Computed values

Q: What does optB88-vdW//r2SCAN+rVV10 give for the reaction Si(OH)(OtBu)3 → Si(OtBu)3* + OH* (Si(OH)(OtBu)3 = tris(tert-butoxy)(hydroxy)silane) at a full inhibitor layer of aniline (bound by aniline → C6H6N* + ½ H2; 2.7 per nm²) on bare W(110) (1.48 nm² cell) (remark: not checked against measurements)?
A: The final-state energy with products adsorbed, relative to reactants at infinite separation is -0.78 eV.

Q: What does RPBE//r2SCAN+rVV10 give for the reaction MoOCl4 → MoCl4* + O* (in which further bonds part too) on F-terminated TiN(111) (a full F monolayer on the sites of the next N layer) (0.93 nm² of surface per supercell) (remark: not checked against measurements; other bonds change too; the path was followed in a higher electronic state)?
A: The adsorbed-product state energy with respect to the isolated reactants (with annealing of the surface) is -1.47 eV.

Task: estimate the HSE06-D3(BJ)//r2SCAN+rVV10 result for the reaction O-[C5H10F3Si]* + Ru(EtCp)2 → O-Ru(EtCp)* + [C5H10F3Si]EtCp (Ru(EtCp)2 = bis(ethylcyclopentadienyl)ruthenium) at a full inhibitor layer of (dimethylamino)dimethyl(3,3,3-trifluoropropyl)silane (bound by SiMe2(C2H4CF3)(NMe2) + H* → SiC5H10F3* + C2H7N; 2.1 per nm²), less one molecule per cell, on amorphous SiO2 film surface with an areal OH density of 4.1/nm² (1.45 nm² of surface per supercell) (remark: not checked against measurements; one patch of a glass that a learned potential made; the slab has a lower form).
Answer: final-state energy with products adsorbed, relative to reactants at infinite separation 2.10 eV

Task: estimate the RPBE//r2SCAN+rVV10 result for the reaction 2 PC6H6O3* → PC6H6O2* + PC6H5O3* + HO* at a full inhibitor layer of phenylphosphonic acid (bound by PhPO3H2 → PC6H6O3* + ½ H2; 4.7 per nm²) on bare Cu(111) (1.48 nm² cell) (remark: r2SCAN+rVV10 missed its lab check on layers' densities and losses; other bonds change too; the products may lie far above their lowest places).
Answer: E_rxn, adsorbed final state 2.63 eV

Task: estimate the optB88-vdW//r2SCAN+rVV10 result for the reaction O-H* + Si3H8 → O-SiH2(SiH3)* + SiH4 on amorphous HfO2 film surface with an areal OH density of 6.7/nm² (1.19 nm² of surface per supercell) (remark: not checked against measurements; one patch of a glass that a learned potential made).
Answer: final-state energy with products adsorbed, relative to reactants at infinite separation -1.65 eV, ΔE_r for non-interacting reactants going to non-interacting products -1.12 eV and desorption energy E_des of the gas-phase product 0.52 eV

Q: What does optB88-vdW//r2SCAN+rVV10 give for the reaction Ru(EtCp)2 → C14H17Ru* + H* (by C-H scission; Ru(EtCp)2 = bis(ethylcyclopentadienyl)ruthenium) at a full inhibitor layer of (dimethylamino)trimethylsilane (bound by SiMe3(NMe2) + H* → SiC3H9* + C2H7N; 2.7 per nm²), less one molecule per cell, on amorphous MoO3 with 4.1 OH per nm² (a model of molybdenum's native oxide) (1.46 nm² cell) (remark: not checked against measurements; a surface atom is drawn up, over an unknown barrier; one patch of a glass that a learned potential made)?
A: The final-state energy with products adsorbed, relative to reactants at infinite separation is -0.33 eV.

Task: estimate the rev-vdW-DF2//r2SCAN+rVV10 result for the reaction Mo(CO)6 → Mo(CO)5* + CO* at a full inhibitor layer of iodoethane (bound by EtI → C2H5* + I*; 2.6 per nm²), less one molecule per cell, on bare Mo(110) (1.54 nm² cell) (remark: not checked against measurements; other bonds change too; the inhibitors move aside, over an unknown barrier).
Answer: final-state energy with products adsorbed, relative to reactants at infinite separation -3.40 eV

Task: estimate the r2SCAN+rVV10 result for the reaction WF5* + H2 → WHF4* + HF on Cu2O(100) with 5.6 bridging OH per nm² (a model of copper's native oxide), carrying the product of O-H* + WF6 → O-WF5* + HF (1.43 nm² of surface per supercell) (remark: not checked against measurements).
Answer: ΔE_r for non-interacting reactants going to non-interacting products 1.67 eV

Q: What does rev-vdW-DF2//r2SCAN+rVV10 give for the reaction Hf(MeCp)2Me(OMe) → HfC13H17O(Cl)* + CH3* (in which the surface's Si-Cl bond parts, with what it took from the surface in brackets; Hf(MeCp)2Me(OMe) = methoxo(methyl)bis(methylcyclopentadienyl)hafnium) on Cl-capped silicon (100)-(2×1) surface, one Cl on each atom of the dimers (1.18 nm² of surface per supercell) (remark: not checked against measurements; a product has no bond to the surface, and might desorb)?
A: The final-state energy with products adsorbed, relative to reactants at infinite separation is -1.73 eV.

Task: estimate the rev-vdW-DF2//r2SCAN+rVV10 result for the reaction Hf(OtBu)4 → Hf(OtBu)3* + OtBu* (Hf(OtBu)4 = tetrakis(tert-butoxo)hafnium) on Ru(0001)-(2×2)-O (0.25 ML, hcp sites) (1.76 nm² of surface per supercell) (remark: not checked against measurements).
Answer: adsorbed-product state energy with respect to the isolated reactants (with annealing of the surface) -2.31 eV

Q: What does optB88-vdW//r2SCAN+rVV10 give for the reaction Ru(EtCp)2 → C14H17Ru* + H* (by C-H scission, and then H2O leaves to the gas; Ru(EtCp)2 = bis(ethylcyclopentadienyl)ruthenium) at a full inhibitor layer of pyridine (bound by pyridine → pyridine*; 1.9 per nm²), less one molecule per cell, on disordered RuO2 adlayer on Ru(0001) with surface OH coverage of 3.8 per nm² (model of native RuOx on Ru) (1.57 nm² of surface per supercell) (remark: not checked against measurements; its electronic state is in doubt; one patch of a glass that a learned potential made)?
A: The final-state energy with products adsorbed, relative to reactants at infinite separation is -0.77 eV and the ΔE_r for non-interacting reactants going to non-interacting products is 0.13 eV.

Q: What does optB88-vdW//r2SCAN+rVV10 give for the reaction Ge-H* + RuO4 → Ge-(RuO4·H)* on Si0.5Ge0.5(100)-(2×1), with one H on each dimer atom (1.22 nm² cell) (remark: not checked against measurements; one random arrangement of the alloy)?
A: The adsorbed-product state energy with respect to the isolated reactants (with annealing of the surface) is -2.28 eV.

Task: estimate the HSE06-D3(BJ)//r2SCAN+rVV10 result for the reaction [C4H9O3P]* + MoCl5 → Cl* + [C4H9O3P]MoCl4* at a full inhibitor layer of butylphosphonic acid (bound by BuPO3H2 → PC4H10O3* + H*; 2.8 per nm²), less one molecule per cell, on wurtzite CoO(0001) with 5.7 bridging OH per nm² (a model of cobalt's native oxide) (1.40 nm² cell) (remark: not checked against measurements; an electron may have moved between the precursor and the surface; in the adsorbed product the ligand only bridges to the surface; the reference layer relaxed to a lower form).
Answer: final-state energy with products adsorbed, relative to reactants at infinite separation -1.89 eV

Q: What does r2SCAN+rVV10 give for the reaction O-H* + Mo(PhEt)2 → O-Mo(PhEt)(PhEt·H)* (Mo(PhEt)2 = bis(ethylbenzene)molybdenum) on amorphous Si2N2O surface model with NH2, OH and NH groups at respective areal densities of 1.7, 3.4 and 3.4 nm⁻² (1.18 nm² of surface per supercell) (remark: not checked against measurements; its edge-sharing tetrahedra may be unusually reactive; one patch of a glass that a learned potential made; the slab has a lower form)?
A: The final-state energy with products adsorbed, relative to reactants at infinite separation is -0.21 eV.

Q: What does optB88-vdW//r2SCAN+rVV10 give for the reaction Ru(chd)(CO)3 → Ru(chd)(CO)2* + CO (Ru(chd)(CO)3 = tricarbonyl(1,3-cyclohexadiene)ruthenium) on a-WO3 with 4.1 OH/nm² (W native oxide model) (1.46 nm² of surface per supercell) (remark: not checked against measurements; one patch of a glass that a learned potential made)?
A: The final-state energy with products adsorbed, relative to reactants at infinite separation is 0.23 eV, the ΔE_r for non-interacting reactants going to non-interacting products is 0.54 eV and the desorption energy E_des of the gas-phase product is 0.31 eV.

Task: estimate the HSE06-D3(BJ)//r2SCAN+rVV10 result for the reaction Ru(PhEt)* + H2 → Ru(PhEt)(H2) (which leaves the surface, with the co-reactant's H-H bond parted) on amorphous Si3N4 with 4.3 NH2 and 4.3 NH per nm², carrying the product of Ru(PhEt)(Et-chd) → Ru(PhEt)* + Et-chd (1.16 nm² of surface per supercell) (remark: not checked against measurements; its edge-sharing tetrahedra may be unusually reactive; one patch of a glass that a learned potential made; the precursor's own reaction is doubtful; the reference surface relaxed to a lower form; the slab has a lower form; the surface rearranged as it relaxed).
Answer: final-state energy with products adsorbed, relative to reactants at infinite separation -0.31 eV

Q: What does rev-vdW-DF2//r2SCAN+rVV10 give for the reaction Ru(chd)(CO)2* + H2 → Ru(chd)(CO)2(H2) (which leaves the surface) on amorphous Ta2O5 with 4.7 OH per nm² on which Ru(chd)(CO)3 has adsorbed as Ru(chd)(CO)2* with release of CO (1.27 nm² of surface per supercell) (remark: not checked against measurements; one patch of a glass that a learned potential made; the precursor's own reaction is doubtful; the slab has a lower form)?
A: The final-state energy with products adsorbed, relative to reactants at infinite separation is -0.16 eV, the ΔE_r for non-interacting reactants going to non-interacting products is 0.66 eV and the desorption energy E_des of the gas-phase product is 0.82 eV.

Q: What does optB88-vdW//r2SCAN+rVV10 give for the reaction Ru(EtCp)2 → Ru(EtCp)* + EtCp* (Ru(EtCp)2 = bis(ethylcyclopentadienyl)ruthenium) on pristine Rh(111) (0.99 nm² of surface per supercell) (remark: not checked against measurements; its electronic state is in doubt; r2SCAN+rVV10's magnetism here may be an artefact)?
A: The adsorbed-product state energy with respect to the isolated reactants (with annealing of the surface) is -3.01 eV.

Task: estimate the r2SCAN+rVV10 result for the reaction Ru(chd)(CO)3 → Ru(chd)(CO)2* + CO* (Ru(chd)(CO)3 = tricarbonyl(1,3-cyclohexadiene)ruthenium) on uncovered cubic TaN(100) in a distorted form (1.54 nm² of surface per supercell) (remark: not checked against measurements; a structure isn't fully relaxed; the ideal slab's distortion is peculiar to this cell).
Answer: adsorbed-product state energy with respect to the isolated reactants (with annealing of the surface) -2.84 eV